DFT results

According to r2SCAN on HSE06 geometries, C on B's site next to C on N's site in BN (F-43m) (charge +1, spin 1/2, about Cs symmetry, nucleus: N with 1 C at 1.52 Å and 3 B at 1.58 to 1.60 Å, 2.43 Å from the atom with the most spin) has a quadrupole coupling eQVzz/h of ¹⁴N of 2.81 MHz and a net spin on the atom (in its Voronoi cell) of 0.027 electrons.